First-principles data

A neutral Cu-on-Mg antisite in Mg3Y3AuAgCu [P3] (27-atom cell, from the pure elements) was studied in MACE-MPA-0 (machine-learned potential), where its E_f equals 0.33 eV.
Within r²SCAN, Rb2AuCuTe2 [C2/m, #12] is found to have an average electron effective mass of 0.34 m_e.
The (11-20) surface of CsRbY2Se4 [P-6m2] (6.3 Å film) was studied in r²SCAN, where its VBM depth below vacuum equals 4.14 eV.
Within HISS, neutral Vac_Fe (site 2 of 2) in Fe6AlGe [P-6m2, #187] (24-atom supercell) (remark: doubtful: the cells may be in different spin or electronic states, so their differences needn't come from the stated change) is found to have a DOS within ~0.4 eV of E_F of 0.299 states/eV per atom, a spin polarisation near the Fermi level of -19.56 %, a total magnetic moment per cell of 47.73 μB and a maximum local spin moment of 3.099 μB.
Within LDA, the (110) facet of Al2CO [I-42d, #122] (t_film = 9.4 Å) is found to have an EA of 4.01 eV.
Neutral Rb_Na in RbNaCuP [P2_1/m, #11] (supercell size: 32 atoms, reference: pure elements) was studied in r²SCAN, where its E_f equals 0.32 eV.
Within r2SCAN+rVV10, Ru_Si in hexagonal CrSi2 (substituted fraction x = 1/18) is found to have a ΔE_sub of 2.31 eV.
Within r2SCAN+SOC, Nb7ReRh8 [Fmmm] (close pair) is found to have a DOS within ~0.4 eV of E_F of 0.745 states/eV per atom.
CuIn2AsS2 [I-4m2, #119] was studied in MS0 (remark: doubtful: it includes the strain energy of another functional's geometry), where its ΔH_f equals -0.38 eV per atom.
Within r2SCAN+rVV10, CoAuSn6 [R-3, #148] is found to have a DOS within ~0.4 eV of E_F of 0.480 states/eV per atom.
The (11-20) facet of LaIrSbO6 [P312, #149] (t_film = 7.9 Å) was studied in MACE-MPA-0 (machine-learned potential), where its surface energy per unit area equals 1.18 J/m^2.
YAgIn [P-62m, #189] was studied in GGA-PBEsol, where its mean atomic volume equals 22.4 Å3/atom.
The (100) facet of CoVS3 [P2_1/m, #11] (t_film = 5.8 Å) was studied in GAM, where its DOS within ~0.2 eV of E_F equals 1.041 states/eV per atom.
Cu2Al2S3Te [C2, #5] was studied in PET-MAD-S 1.6 (machine-learned potential), where its ΔH_f equals -0.81 eV per atom.
Neutral Vac_S in Y2SSeH2 [P-3m1, #164] (24-atom supercell) was studied in DD-r2SCANH (remark: doubtful), where its theoretical max. energy gap near E_F equals 1.570 eV.
Na2Nb2Se3S [P3m1, #156] was studied in r²SCAN, where its a equals 3.526 Å and its length of lattice vector c equals 14.68 Å.